Computed values

[PBE+D3(BJ)] NbMoSe4 [No. 8]: a-axis lattice constant = 12.47 angstrom, b-axis lattice constant = 3.356 angstrom, c = 5.816 angstrom, calculated density = 6.972 g/cc, mean distance to the closest neighbouring atom = 2.545 angstrom, conventional-cell β = 98.84 °
[MS2] Ga7Te10 [No. 155], V_Te⁰ (site 2 of 5), Te-rich case, periodic cell with 34 atoms (remark: doubtful: it includes the strain energy of another functional's geometry): E_form = 1.03 eV
[HSE06] MnP2SnSe6, sheet: ionization potential = 5.46 eV
[PBEsol] CaF2, (010) film, about 7 Å thick: EA = 1.24 eV
[PET-OMat-S (machine-learned potential)] (11-20)-oriented CoAg surface [No. 187], 6.8 Å thick: surface energy = 0.95 J m⁻²
[r²SCAN] Li2HCl [R-3m], (10-10) surface, 5.8 Å film: theoretical band-gap energy = 4.57 eV
[PET-OMat-S (machine-learned potential)] Fe3NiSb3As5 [Pm]: V/N = 17.6 Å³ per atom
[PBE] (11-20)-oriented TaS surface [No. 187], 4.9 Å thick: surface energy = 0.90 J m⁻²